First-principles data

1. CoSi2 (Fm-3m), fluorite-type structure, under a constant hydrostatic tension of 2 GPa, in tension along [111], other stresses relaxed, stress and strain counted from the hydrostatic state: DFT-r2SCAN strain enthalpy at 1% tensile strain 0.9 meV per atom, strain enthalpy at 2.5% tensile strain 5.7 meV per atom, strain enthalpy at 5% tensile strain 21.5 meV per atom, strain enthalpy at 7.5% tensile strain 43.6 meV per atom, strain enthalpy at 8.8% tensile strain 55.5 meV per atom
2. WSi$_{2}$ (I4/mmm, no. 139), C11b crystal, pulled along [100], hydrostatic confining pressure held at 4 GPa, other stresses relaxed, stress and strain exclude the hydrostatic preload: DFT-r2SCAN strain enthalpy at 1% tensile strain 1.8 meV per atom, strain enthalpy at 2.5% tensile strain 10.7 meV per atom, strain enthalpy at 5% tensile strain 40.7 meV per atom, strain enthalpy at 7.5% tensile strain 86.9 meV per atom, strain enthalpy at 10% tensile strain 146.7 meV per atom, strain enthalpy at 12.5% tensile strain 218.1 meV per atom
3. Ru (P6$_{3}$/mmc, no. 194), tensile axis [0001], superimposed isotropic tension held at 2 GPa, remaining stresses relaxed, with the hydrostatically expanded crystal as the stress and strain reference: DFT-r2SCAN strain enthalpy at 1% tensile strain 2.3 meV per atom, strain enthalpy at 2.5% tensile strain 14.4 meV per atom, strain enthalpy at 5% tensile strain 54.9 meV per atom
4. Ir (Fm$\bar{3}$m, no. 225), stretched along [111] with all other stress components relaxed to a constant 8 GPa hydrostatic pressure, stress and strain in excess of their hydrostatic values: DFT-r2SCAN (remark: past the first instability in r2SCAN) strain enthalpy at 10% tensile strain 241.0 meV per atom, strain enthalpy at 12.5% tensile strain 349.2 meV per atom, strain enthalpy at 15% tensile strain 463.4 meV per atom, strain enthalpy at 17.5% tensile strain 580.1 meV per atom, strain enthalpy at 20% tensile strain 696.8 meV per atom, strain enthalpy at 22.5% tensile strain 811.5 meV per atom
5. AlN (P63mc), wurtzite structure, under a constant hydrostatic pressure of 8 GPa, in tension along [0001], other stresses relaxed, stress and strain counted from the hydrostatic state: DFT-r2SCAN strain enthalpy at 1% tensile strain 1.1 meV per atom, strain enthalpy at 2.5% tensile strain 7.0 meV per atom, strain enthalpy at 5% tensile strain 28.8 meV per atom, strain enthalpy at 7.5% tensile strain 65.4 meV per atom, strain enthalpy at 10% tensile strain 115.9 meV per atom, strain enthalpy at 12.5% tensile strain 178.7 meV per atom
6. GaAs (F$\bar{4}$3m, no. 216), stretched along [100] with all other stress components relaxed to a constant 4 GPa hydrostatic pressure, stress and strain in excess of their hydrostatic values: DFT-r2SCAN strain enthalpy at 30% tensile strain 524.7 meV per atom, strain enthalpy at 32.5% tensile strain 594.1 meV per atom
7. Ge (Fd$\bar{3}$m, no. 227), tensile axis [100], superimposed isotropic tension held at 2 GPa, remaining stresses relaxed, with the hydrostatically expanded crystal as the stress and strain reference: DFT-r2SCAN strain enthalpy at 1% tensile strain 0.7 meV per atom, strain enthalpy at 2.5% tensile strain 4.5 meV per atom, strain enthalpy at 5% tensile strain 18.1 meV per atom, strain enthalpy at 7.5% tensile strain 40.0 meV per atom, strain enthalpy at 10% tensile strain 69.8 meV per atom, strain enthalpy at 12.5% tensile strain 106.5 meV per atom
8. RuAl (Pm$\bar{3}$m, no. 221), tensile axis [111], superimposed isotropic tension held at 2 GPa, remaining stresses relaxed, with the hydrostatically expanded crystal as the stress and strain reference: DFT-r2SCAN (remark: run without spin, though a magnetic state lies lower at the highest stress) strain enthalpy at 1% tensile strain 1.3 meV per atom, strain enthalpy at 2.5% tensile strain 7.7 meV per atom, strain enthalpy at 5% tensile strain 28.3 meV per atom, strain enthalpy at 7.5% tensile strain 58.8 meV per atom, strain enthalpy at 10% tensile strain 96.2 meV per atom, strain enthalpy at 12.5% tensile strain 138.2 meV per atom
9. Si (Fd-3m), under a constant hydrostatic tension of 2 GPa, in tension along [111], other stresses relaxed, stress and strain counted from the hydrostatic state: DFT-r2SCAN strain enthalpy at 1% tensile strain 1.2 meV per atom, strain enthalpy at 2.5% tensile strain 7.3 meV per atom, strain enthalpy at 5% tensile strain 28.1 meV per atom, strain enthalpy at 7.5% tensile strain 60.9 meV per atom, strain enthalpy at 10% tensile strain 103.8 meV per atom, strain enthalpy at 12.5% tensile strain 154.8 meV per atom
10. Al (Fm$\bar{3}$m, no. 225), stretched along [111] with all other stress components relaxed to a constant 4 GPa hydrostatic pressure, stress and strain in excess of their hydrostatic values: DFT-r2SCAN strain enthalpy at 15% tensile strain 113.7 meV per atom
11. Rh (Fm$\bar{3}$m, no. 225), (111)[11$\bar{2}$] shear superimposed on a constant hydrostatic tensile stress of 2 GPa, other stress components relaxed, stress and strain relative to the hydrostatic state: DFT-r2SCAN strain enthalpy ΔH at shear strain γ = 17.5% 129.1 meV per atom
12. W (Im$\bar{3}$m, no. 229), stretched along [111] with all other stress components relaxed to a constant 4 GPa hydrostatic pressure, stress and strain in excess of their hydrostatic values: DFT-r2SCAN strain enthalpy at 15% tensile strain 291.5 meV per atom, strain enthalpy at 17.5% tensile strain 374.9 meV per atom, strain enthalpy at 20% tensile strain 464.5 meV per atom, strain enthalpy at 22.5% tensile strain 558.8 meV per atom, strain enthalpy at 25% tensile strain 656.1 meV per atom, strain enthalpy at 27.5% tensile strain 752.6 meV per atom
13. Mo (Im-3m), under a constant hydrostatic tension of 2 GPa, in tension along [111], other stresses relaxed, stress and strain counted from the hydrostatic state: DFT-r2SCAN strain enthalpy at 1% tensile strain 1.2 meV per atom, strain enthalpy at 2.5% tensile strain 7.5 meV per atom, strain enthalpy at 5% tensile strain 28.6 meV per atom, strain enthalpy at 7.5% tensile strain 60.6 meV per atom, strain enthalpy at 10% tensile strain 101.0 meV per atom, strain enthalpy at 12.5% tensile strain 147.4 meV per atom
14. InP (F-43m), under a constant hydrostatic tension of 2 GPa, in shear on (111) along [11-2], other stresses relaxed, stress and strain counted from the hydrostatic state: DFT-r2SCAN strain enthalpy ΔH at shear strain γ = 42% 250.4 meV per atom, strain enthalpy ΔH at shear strain γ = 45.5% 281.2 meV per atom, strain enthalpy ΔH at shear strain γ = 49% 310.7 meV per atom
15. Ta (Im$\bar{3}$m, no. 229), stretched along [100] with all other stress components relaxed to a constant 8 GPa hydrostatic pressure, stress and strain in excess of their hydrostatic values: DFT-r2SCAN strain enthalpy at 15% tensile strain 145.3 meV per atom, strain enthalpy at 16.5% tensile strain 168.2 meV per atom, strain enthalpy at 17.5% tensile strain 183.4 meV per atom, strain enthalpy at 18.1% tensile strain 192.6 meV per atom, strain enthalpy at 18.8% tensile strain 201.7 meV per atom, strain enthalpy at 20% tensile strain 218.7 meV per atom
16. Cu (Fm$\bar{3}$m, no. 225), stretched along [100] with all other stress components relaxed to a constant 8 GPa hydrostatic pressure, stress and strain in excess of their hydrostatic values: DFT-r2SCAN (remark: past the first instability in r2SCAN) strain enthalpy at 25% tensile strain 242.7 meV per atom, strain enthalpy at 27.5% tensile strain 289.5 meV per atom, strain enthalpy at 30% tensile strain 338.6 meV per atom, strain enthalpy at 32.5% tensile strain 389.5 meV per atom, strain enthalpy at 35% tensile strain 441.4 meV per atom, strain enthalpy at 37.5% tensile strain 493.9 meV per atom
17. TiN (Fm$\bar{3}$m, no. 225), stretched along [111] with all other stress components relaxed to a constant 4 GPa hydrostatic pressure, stress and strain in excess of their hydrostatic values: DFT-r2SCAN strain enthalpy at 1% tensile strain 1.4 meV per atom, strain enthalpy at 2.5% tensile strain 8.4 meV per atom, strain enthalpy at 5% tensile strain 33.0 meV per atom, strain enthalpy at 7.5% tensile strain 72.8 meV per atom, strain enthalpy at 10% tensile strain 126.9 meV per atom, strain enthalpy at 12.5% tensile strain 194.6 meV per atom
18. MoSi$_{2}$ (I4/mmm, no. 139), C11b crystal stretched along [001] under a constant background P = −2 GPa, stress and strain given as increments from the hydrostatic state, all other stress increments relaxed to zero: DFT-r2SCAN strain enthalpy at 1% tensile strain 2.0 meV per atom, strain enthalpy at 2.5% tensile strain 12.0 meV per atom, strain enthalpy at 5% tensile strain 44.6 meV per atom, strain enthalpy at 7.5% tensile strain 92.7 meV per atom
19. NiAl (Pm$\bar{3}$m, no. 221), tensile axis [111], superimposed isotropic tension held at 2 GPa, remaining stresses relaxed, with the hydrostatically expanded crystal as the stress and strain reference: DFT-r2SCAN (remark: past the first instability in r2SCAN) strain enthalpy at 12.5% tensile strain 119.2 meV per atom, strain enthalpy at 15% tensile strain 158.4 meV per atom, strain enthalpy at 17.5% tensile strain 198.9 meV per atom, strain enthalpy at 20% tensile strain 240.0 meV per atom, strain enthalpy at 22.5% tensile strain 281.2 meV per atom, strain enthalpy at 25% tensile strain 322.4 meV per atom
20. GaN (P6$_{3}$mc, no. 186), B4 phase, fixed isotropic pressure 8 GPa, tensile axis [2$\bar{1}$$\bar{1}$0], all other stresses relaxed, hydrostatic state as the reference for stress and strain: DFT-r2SCAN strain enthalpy at 1% tensile strain 1.0 meV per atom, strain enthalpy at 2.5% tensile strain 6.3 meV per atom, strain enthalpy at 5% tensile strain 24.3 meV per atom, strain enthalpy at 7.5% tensile strain 52.8 meV per atom, strain enthalpy at 10% tensile strain 90.0 meV per atom, strain enthalpy at 12.5% tensile strain 134.4 meV per atom
21. C (Fd$\bar{3}$m, no. 227), stretched along [100] with all other stress components relaxed to a constant 4 GPa hydrostatic pressure, stress and strain in excess of their hydrostatic values: DFT-r2SCAN strain enthalpy at 1% tensile strain 1.9 meV per atom, strain enthalpy at 2.5% tensile strain 11.8 meV per atom, strain enthalpy at 5% tensile strain 46.5 meV per atom, strain enthalpy at 7.5% tensile strain 102.9 meV per atom, strain enthalpy at 10% tensile strain 179.7 meV per atom, strain enthalpy at 12.5% tensile strain 275.2 meV per atom